According to r²SCAN, Ba3Mg7Pt4 (space group C2/m) has a calculated Eg of 0.00 eV.